At the r²SCAN+U level, Hg1 Mn1 O3 (space group P-1) shows a ΔH_f of -1.25 eV atom⁻¹.
At the r²SCAN+rVV10 level, In7As5Te3 (space group Cc) shows a ΔH_f of -0.38 eV atom⁻¹.
According to DFT (r2SCAN), Be2 Ca1 P2 (space group P-3m1) has a ΔH_f of -0.86 eV atom⁻¹.
According to HSE06+D3, Cs8PbSn3Te12 (space group P2/m) has a ΔH_f of -0.81 eV atom⁻¹.
According to hybrid DFT (HSE06), Al1 Ga1 Ge1 O5 (space group Pnma) has a ΔH_f of -2.16 eV atom⁻¹.
According to MS2, Mg1 N4 Ti1 Zr2 (space group R-3m) has a ΔH_f of -1.63 eV atom⁻¹.
According to DFT (r2SCAN), Gd1 Li2 N3 Si1 (space group C2/m) has a ΔH_f of -1.23 eV atom⁻¹.
At the DFT (r2SCAN) level, ScRhO3 (space group P21/c) shows a ΔH_f of -2.29 eV atom⁻¹.
At the DFT (r2SCAN) level, wolframite-type MgWO4 shows a ΔH_f of -2.65 eV atom⁻¹. Experiment gives it a formation enthalpy of -1516 kJ/mol (298 K).
According to r²SCAN+rVV10, La2 Sb2 Se3 Sr1 (space group P4/nmm) has a ΔH_f of -1.89 eV atom⁻¹.
At the hybrid DFT (HSE06) level, Cu1 Mg2 O16 W4 Y1 (space group P2/c) shows a ΔH_f of -2.37 eV atom⁻¹.
At the DFT (r2SCAN) level, Fe4CoBi2 (space group I4/mcm) shows a ΔH_f of 0.27 eV atom⁻¹.
According to DFT (r2SCAN), Mo3 O36 Ru1 Sc17 (space group P1) has a ΔH_f of -3.33 eV atom⁻¹.
At the r²SCAN+rVV10 level, Rb2Ga2Se3 (space group C2/m) shows a ΔH_f of -1.07 eV atom⁻¹.
According to hybrid DFT (HSE06), HgZn6O7 (space group P21) has a ΔH_f of -1.33 eV atom⁻¹.
At the r²SCANh level, Be6 P1 S13 Tl1 Zn7 (space group R3) shows a ΔH_f of -0.93 eV atom⁻¹.